Sr10Si10O (space group Immm)
functional: r2SCAN meta-GGA
mean imaginary part of the interband dielectric function from 800 to 2500 nm: 9.0

potassium lithium nickel oxide (K3LiNiO4) (space group C2/c)
functional: r2SCAN+U
hole effective mass mh* at 6° from the (100) normal: 5.0 m₀
hole effective mass mh* at 6° from [001]: 29 m₀

Hf2FePd9 intermetallic (space group P4/mmm)
functional: r2SCAN meta-GGA
compression modulus: 190 GPa

C11H10MoNO4Pt (space group P-1)
functional: r2SCAN+rVV10
number of 5d electrons per platinum atom in filled states: 8.8
occupied Pt 5d band center relative to the valence band maximum: -2.60 eV
number of 2p electrons per carbon atom in filled states: 2.6
occupied C 2p band center relative to the valence band maximum: -5.77 eV
number of 2p electrons per oxygen atom in filled states: 4.4
occupied O 2p band center relative to the valence band maximum: -6.37 eV

lanthanum scandium selenide (La3ScSe6) (space group Pnnm)
functional: r2SCAN+SOC
VB spin splitting: 0.00 meV
linear-in-k valence-band spin-splitting parameter: 0.00 eV Å
conduction-band spin splitting: 0.00 meV
linear spin-splitting coefficient of the conduction band: 0.00 eV Å

sodium barium tin telluride (Na2BaSnTe4) (space group I-42m)
functional: r2SCAN meta-GGA
r²SCAN bandgap excluding SOC: 0.76 eV

strontium gallium protactinium oxide (SrGaPaO5) (space group C2/c)
functional: r2SCAN meta-GGA
valence-band separation Ev1 − Ev2: 0.09 eV

V5Cr4Ir intermetallic (space group P4/mmm)
functional: r2SCAN meta-GGA
Fermi-level DOS including spin-orbit effects: 0.63 per eV per atom
atomisation energy per atom including spin-orbit effects: 4.48 eV per atom

NbVPd2 intermetallic (space group P4/mmm)
functional: r2SCAN meta-GGA
unscreened free-carrier plasma energy ħω_p: 4.23 eV
lowest bulk plasmon energy: 11.52 eV
plasmonic figure of merit −ε′/ε″ at 633 nm: 0.30
solar energy absorption of an opaque layer: 34 %
VLT (10 nm film): 19 %
mean imaginary part of the interband dielectric function from 800 to 2500 nm: 55

Mg2AuGa2 (space group C2/m)
functional: r2SCAN meta-GGA
product of resistivity and electron mean free path along the least favourable axis: 19.9 ×10⁻¹⁶ Ω m²

rhodium iridium bromide (RhIrBr6) (space group C2)
functional: r2SCAN+rVV10 shifted to the HSE06 gap
n(589 nm) nearly ⊥ ab: 2.53
refractive index at 589 nm for light polarized along b: 2.79
principal refractive index at 589 nm (3° from a): 2.80

Ca2Al intermetallic (space group I4/mmm)
functional: r2SCAN meta-GGA
σ_abs/V for a small spherical nanoparticle in water at λ = 400–700 nm: 39 μm²/μm³
σ_abs/V for a small spherical nanoparticle in water at λ = 700–1350 nm: 6.0 μm²/μm³